DFT results

Si2N2O (space group Cmc21), C on N's site next to interstitial H, charge -1, spin 1/2, about C1 symmetry, nucleus: H with 1 C at 1.76 Å and 1 Si at 1.80 Å, part of the defect and with the most spin by DD-PBE0 on HSE06 geometries (remark: this charge is never the stable one) -> ¹H isotropic hyperfine coupling constant 568 MHz, axial component b of the ¹H hyperfine tensor (with A∥ = a + 2b) 12.9 MHz, N↑ − N↓ in the atom's Voronoi cell 0.358 electrons
4H-SiC (space group P63mc), interstitial H next to interstitial H, 4H polytype, charge -1, spin 1/2, about C1 symmetry, nucleus: H with 3 Si at 1.90 to 1.97 Å and 3 C at 2.00 to 2.12 Å, part of the defect and with the most spin by r2SCAN on HSE06 geometries (remark: this charge is never the stable one) -> ¹H isotropic hyperfine coupling constant 995 MHz, axial component b of the ¹H hyperfine tensor (with A∥ = a + 2b) -0.98 MHz, N↑ − N↓ in the atom's Voronoi cell 0.441 electrons
monoclinic ZrO2 (space group P21/c), N on O's site next to interstitial H, charge +1, spin 1/2, on the O site with 3 Zr at a mean 2.09 Å, about C1 symmetry, nucleus: H with 1 N at 1.03 Å and 2 Zr at 2.38 to 2.45 Å, part of the defect, 1.03 Å from the atom with the most spin by r2SCAN on HSE06 geometries (remark: this charge is never the stable one) -> ¹H isotropic hyperfine coupling constant -46.0 MHz, axial component b of the ¹H hyperfine tensor (with A∥ = a + 2b) 25.6 MHz, N↑ − N↓ in the atom's Voronoi cell 0.039 electrons
α-Al2O3 (space group R-3c), Si on Al's site next to interstitial H, charge -1, spin 1/2, about C3 symmetry, nucleus: H with 1 Si at 1.41 Å and 1 Al at 1.77 Å, part of the defect, 1.41 Å from the atom with the most spin by HSE06 hybrid DFT -> ¹H isotropic hyperfine coupling constant 12.6 MHz, axial component b of the ¹H hyperfine tensor (with A∥ = a + 2b) 4.60 MHz, N↑ − N↓ in the atom's Voronoi cell 0.005 electrons, integrated s spin density inside the atomic PAW sphere 0.003 electrons
β-Si$_{3}$N$_{4}$ (space group P6$_{3}$/m), H$_{i}$–P$_{Si}$ center, charge -1, spin 1/2, about C1 symmetry, nucleus: H with 1 N at 1.02 Å, part of the defect, 2.65 Å from the atom with the most spin by DD-PBE0 on HSE06 geometries (remark: this charge is never the stable one) -> ¹H isotropic hyperfine coupling constant -0.05 MHz, axial component b of the ¹H hyperfine tensor (with A∥ = a + 2b) 2.21 MHz, N↑ − N↓ in the atom's Voronoi cell 0.002 electrons
alpha-quartz SiO$_{2}$, H$_{i}$–P$_{Si}$ center, charge -1, spin 1/2, about C1 symmetry, nucleus: H with 1 P at 1.44 Å, part of the defect, 1.44 Å from the atom with the most spin by HSE06 hybrid DFT (remark: this charge is never the stable one) -> ¹H isotropic hyperfine coupling constant 177 MHz, axial component b of the ¹H hyperfine tensor (with A∥ = a + 2b) 4.95 MHz, N↑ − N↓ in the atom's Voronoi cell 0.132 electrons, integrated s spin density inside the atomic PAW sphere 0.045 electrons